Computed values

Compound; Space group; Theory; Magnitude of CQ(Zn) [MHz]; Highest nuclear quadrupole resonance frequency of zinc [MHz]
BaMg₂AgZn; I4mm, #107; r2SCAN; 6.55; 1.97